tetragonal Cs2SiCl5Br (#107) was studied in DD-RSH-CAM, where its calculated min. direct gap equals 5.937 eV.

rhombohedral ZnGaAsS (#160) (-1.6% (0001) biaxial strain) was studied in r2SCAN+D3(BJ)-ATM, where its calculated min. direct gap equals 1.532 eV.

Within DFT-r2SCAN, CaTi2O4-type magnesium aluminate (+2.4% (001) biaxial strain) is found to have a calculated min. direct gap of 5.799 eV.

Within HSE06+D3, Sb2Sc2Se3Te3 (R3m) (-1.5% biaxial strain in the (0001) plane, other dimensions held) is found to have a calculated min. direct gap of 0.998 eV, a total energy per atom referenced to zero strain of 4.642 meV/atom and a mean in-plane stress (negative in compression) of -1.778 GPa.

orthorhombic SnSi3 (#59) was studied in rSCAN, where its calculated min. direct gap equals 0.603 eV.

monoclinic La2SiO5 (lanthanum oxyorthosilicate) (#15) ((001) biaxial strain, ε∥ = +3%, ε⊥ = 0) was studied in DFT-HSE06, where its calculated min. direct gap equals 5.490 eV.

H2HgF4 (C2/m) was studied in HSE06+D3(BJ), where its calculated min. direct gap equals 5.106 eV.

Within HSE06+D3, triclinic C4H8N2O2Se (#2) (at p = 1.5 GPa) is found to have a calculated min. direct gap of 3.376 eV and a hole eff. mass (directional harmonic avg.) of 2.984 m_0.

monoclinic C6H20Cl2N2O10 (#15) was studied in PBE0-1/3, where its calculated min. direct gap equals 9.330 eV.

Within DD-r2SCANH, K2SrPbI6 (Fm-3m) (on the lattice of K2CaPbI6) is found to have a calculated min. direct gap of 4.921 eV.

trigonal BaMgAg2P2O8 (#147) was studied in DFT (LDA), where its calculated min. direct gap equals 3.107 eV.

Within r2SCANh, In5Ga3Te4Se4 (P3m1) (remark: doubtful: the cell may not be fully relaxed) is found to have a calculated min. direct gap of 0.787 eV.

Within HSE06@PBE, monoclinic Hf2MoWO10 (#6) is found to have a calculated min. direct gap of 2.819 eV.

Within PBE0, okayamalite (Ca2B2SiO7) (+2% [100] uniaxial strain) is found to have a calculated min. direct gap of 8.461 eV.

monoclinic Sc3InGa2Al4As10 (#5) was studied in DFT-HSE06, where its calculated min. direct gap equals 1.730 eV.

Within DFT-HSE06, tetragonal CsNa3S2 (#115) is found to have a calculated min. direct gap of 3.055 eV and a hole eff. mass (directional harmonic avg.) of 1.611 m_0.

monoclinic Hg2MgZn3S6 (#6) was studied in DFT-HSE06, where its calculated min. direct gap equals 1.873 eV.

Within HSE12s, tetragonal YScCu2O2Se2 (#99) is found to have a calculated min. direct gap of 2.482 eV.

monoclinic Cd3SbCl3 (#6) was studied in DFT-HSE06, where its calculated min. direct gap equals 1.324 eV.

Within PBEsol+U, cubic CuCl (copper(I) chloride) (#216) (fixed CuBr cell) is found to have a calculated min. direct gap of 1.275 eV. In experiments on unstrained CuCl (F-43m), the band gap is 3.31 eV.

Within r2SCANh, trigonal Ga3AlTeSe3 (#156) (+1% (0001) biaxial strain) is found to have a calculated min. direct gap of 1.285 eV.

CaO6Br2 (C2/c) was studied in DFT-HSE06, where its calculated min. direct gap equals 5.616 eV.

cubic Rb2SiH6 (#225) was studied in rSCAN, where its calculated min. direct gap equals 2.786 eV.

Within HSE06+D3, CS2 (Cmce) (at 2 GPa) is found to have a calculated min. direct gap of 3.598 eV.